Calculated properties

the reaction Mo((CH3)3CN)2(N(CH3)2)2* → Mo(CH3C(CH2)(CH3)N)((CH3)3CN)(N(CH3)2)2* + H* on Mo(321) by harmonic transition-state theory on RPBE//rev-vdW-DF2 → log10(k_f/s⁻¹) at 200 °C 7.9, log10(k_f/s⁻¹) at 300 °C 8.7, log10(k_f/s⁻¹) at 400 °C 9.4, log10 of the reverse rate constant in s⁻¹ at 300 °C, per site at unit coverages 2.8, log10 of the probability of reaction per surface impingement from the gas at 300 °C -7.5
HCOOH* dissociation to COOH* and H* on the Ru(0001) surface with 1.9 preadsorbed EtCp ligands per nm², slab cell with a surface area of 1.59 nm² by harmonic transition-state theory on rev-vdW-DF2 (remark: this method missed its lab check on clean surfaces' barriers) → log10(k_f/s⁻¹) at 200 °C 10.1, log10(k_f/s⁻¹) at 300 °C 10.5, log10(k_f/s⁻¹) at 400 °C 10.9, log10 of the reverse rate constant in s⁻¹ at 300 °C, per site at unit coverages 3.0
the reaction Ir(acac)(CO)* → Ir(CO)* + acac* on Ir(211), acac: acetylacetonate by harmonic transition-state theory on rev-vdW-DF2 (remark: this method missed its lab check on barriers; the barrier may be too low, as DFT didn't follow the whole path) → log10(k_f/s⁻¹) at 200 °C 10.1, log10(k_f/s⁻¹) at 300 °C 10.9, log10(k_f/s⁻¹) at 400 °C 11.4, log10 of the reverse rate constant in s⁻¹ at 300 °C, per site at unit coverages 6.4
breakdown of Rh(C2H4)F5 already adsorbed on rhodium (111) into RhF5* and C2H4* by harmonic transition-state theory on RPBE//rev-vdW-DF2 → log10(k_f/s⁻¹) at 200 °C -1.6, log10(k_f/s⁻¹) at 300 °C 1.2, log10(k_f/s⁻¹) at 400 °C 3.2, log10 of the reverse rate constant in s⁻¹ at 300 °C, per site at unit coverages 1.3
the reaction Sc(C2H5)Br2* + H* → ScBr2* + C2H6* on Al/Sc-terminated Al3Sc(111) by harmonic transition-state theory on rev-vdW-DF2 (remark: this method missed its lab check on barriers; the saddle is only one stage's, and another may be higher; DFT didn't follow the whole path) → lg(k_f/s⁻¹) at 200 °C, site-normalised, unit coverages 5.5, lg(k_f/s⁻¹) at 300 °C, site-normalised, unit coverages 6.9, lg(k_f/s⁻¹) at 400 °C, site-normalised, unit coverages 7.8, log10 of the reverse rate constant in s⁻¹ at 300 °C, per site at unit coverages 7.2